Computed values

r2SCAN gives the (100) surface of Sn4Pd2CaSr (space group Amm2) (terminated by a half-occupied layer of Sn over Sn and CaPd and, on the other side, terminated by a half-occupied layer of Sn over SrPd) a mean surface energy of 0.78 J/m² and a mean tensile surface stress averaged over directions of 1.4 N/m.
r2SCAN predicts that the (01-1) surface of Al11O15N (space group P1) (ending in Al over 2 Al and 8 O and, on the other side, ending in Al over 2 Al and O7N) has a mean surface energy of 1.87 J/m² and a mean tensile surface stress averaged over directions of -1.6 N/m.
r2SCAN gives the (0001) surface of Ba5Al5Si (space group P-6m2) (ending in half a plane of Ba over BaAl and, on the other side, ending in half a plane of Ba over BaSi) a mean surface energy of 0.50 J/m² and a mean tensile surface stress averaged over directions of 0.7 N/m.
r2SCAN gives the (0001) surface of PbAgLu (space group P-62m) (terminated by Ag3Pb2 over Lu3Pb and, on the other side, terminated by Lu3Pb over Ag3Pb2) a mean surface energy of 1.18 J/m² and a mean tensile surface stress averaged over directions of 1.6 N/m.
r2SCAN predicts that the (20-1) surface of NbTa12O33 (space group C2) (terminated by O over Ta (out of TaO), O, O, Ta and O and, on the other side, terminated by O over O (out of TaO), O, Nb and TaO) has a mean surface energy of 1.20 J/m² and a mean tensile surface stress averaged over directions of 3.3 N/m.
r2SCAN+rVV10 predicts that the (10-11) surface of ordered Hg0.8Zn0.2Te (space group R3m) (terminated by Hg over Te, Hg, Te and Zn and, on the other side, terminated by Te over Hg, Te, Hg, Te and Zn) has a mean surface energy of 0.42 J/m² and a mean tensile surface stress averaged over directions of 0.1 N/m.
r2SCAN predicts that the (001) surface of NiHf4P (space group P4/mcc) (terminated by NiP over 4 Hf and, on the other side, terminated by 4 Hf over NiP) has a mean surface energy of 2.04 J/m² and a mean tensile surface stress averaged over directions of 1.0 N/m.
r2SCAN gives the (111) surface of Heusler SnCuNi2 (terminated by Cu over Ni and, on the other side, terminated by Ni over Sn) a mean surface energy of 1.67 J/m² and a mean tensile surface stress averaged over directions of 0.3 N/m.
r2SCAN predicts that the (100) surface of GaCr3N (space group P-4m2) (terminated by Cr2N over CrGa and, on the other side, terminated by CrGa over Cr2N) has a mean surface energy of 1.45 J/m² and a mean tensile surface stress averaged over directions of 1.8 N/m.
r2SCAN+rVV10 predicts that the (10-12) surface of DyAl3Cl12 (space group P3112) (ending in Cl over 2 Cl and, on the other side, ending in Cl over Cl and 2 Cl) has a mean surface energy of 0.21 J/m², a filled surface states above valence top of 1.03 eV, an empty surface states below conduction bottom of 0.59 eV and a mean tensile surface stress averaged over directions of 0.0 N/m.
r2SCAN gives the (110) surface of Pt2Ba3O7 (space group Cc) (terminated by O over O and Ba2Pt2O3 and, on the other side, terminated by 4 O over Pt) a mean surface energy of 0.92 J/m² and a mean tensile surface stress averaged over directions of -0.6 N/m.
r2SCAN gives the (11-20) surface of MnZr6Te2 (space group P-62m) (terminated by 2 Zr over MnTe2 and, on the other side, terminated by Zr over 2 Zr) a mean surface energy of 1.28 J/m² and a mean tensile surface stress averaged over directions of 0.5 N/m.